Simulation summary

amorphous In-Zn-O with In:Zn = 2:1, O atom (neighbours Zn at 2.06 Å (which has 4 O), In at 2.12 Å (5 O), In at 2.17 Å (6 O), In at 2.37 Å (6 O)), defect-free, quenched sample 6, 1 eV broadening, energy scale calibrated to ZnO's measured peak
functional: LAK with a full core hole on r²SCAN geometries
remark: not checked against measurements; a learned potential made the glass
O K-edge XAS peak cross-section (1st of 4 peaks): 0.92 Mb
peak absorption cross section at the oxygen K edge (2nd peak out of 4): 0.76 Mb
peak absorption cross section σ_peak at the oxygen K edge (3rd peak out of 4): 0.42 Mb
cross section at the 4th of 4 maxima in the O K-edge XANES: 0.34 Mb

low-density amorphous structure of InGaZnO4 at 5.24 grams per cubic centimetre, O atom (neighbours Ga at 1.83 Å (which has 4 O), Zn at 1.92 Å (3 O), Zn at 2.04 Å (4 O)), defect-free, quenched sample 6, 1 eV broadening, energy scale calibrated to ZnO's measured peak
functional: LAK with a full core hole on r²SCAN geometries
remark: not checked against measurements; a learned potential made the glass
O K-edge XAS peak cross-section (1st of 2 peaks): 1.19 Mb
peak absorption cross section at the oxygen K edge (2nd peak out of 2): 0.53 Mb